DFT results

At the r2SCAN level, Sr2ZnAl6 (C2/m) (on the lattice of Ca2ZnAl6) shows an EPC constant λ of 0.333 and an electronic mean free path at T = 300 K of 10.88 nm.
According to r2SCAN, NbZrW (Imma) has an EPC constant λ of 0.507 and an electronic mean free path at T = 300 K of 3.661 nm.